compound & space group & theory & wavelength at the reflectance minimum [nm] & reflectivity at the dip [%] \\
\hline
rhombohedral Cd4KSb3 & R-3m, No. 166 & r2SCAN+rVV10 & 700 & 37 \\
Ca2Mg5P3N2 & I4/mmm & r2SCAN & 750 & 9 \\
hexagonal CuPdBa2P2 & P-6m2, No. 187 & r2SCAN & 720 & 29 \\
tetragonal RhCaAs2 & P4/nmm, No. 129 & r2SCAN & 400 & 39 \\
rhombohedral Sn4Cu2Pt & R-3m, No. 166 & r2SCAN & 580 & 64 \\
orthorhombic InRuMg2 & Immm, No. 71 & r2SCAN & 550 & 39 \\
tetragonal RhCrV & P4/nmm, No. 129 & r2SCAN & 420 & 59 \\
tetragonal PtPdRh6 & P4/mmm, No. 123 & r2SCAN & 420 & 76 \\
monoclinic InCa2SbAs & P21/m, No. 11 & r2SCAN+rVV10 & 480 & 37 \\
SrSc4Cu5 & P4/mmm & r2SCAN & 480 & 31 \\
La4OsPtBr2 & P2/m & r2SCAN+rVV10 & 570 & 29 \\
La6Si2AsTe3 & C2/m & r2SCAN+rVV10 & 630 & 28 \\